{"compound": "Si dangling bond (backed by three N) near the interface of SiO2 on Si3N4", "system": "2.0 Å from interface 1 on the amorphous Si3N4 side", "method": "HISS", "remark": "one site in one model; the same calculation in HSE06 missed its lab check", "Fermi level above the amorphous Si3N4 VBM at which charge states +1 and 0 have equal formation energy [eV]": 1.52, "Fermi level above the amorphous Si3N4 VBM at which charge states 0 and -1 have equal formation energy [eV]": 3.42}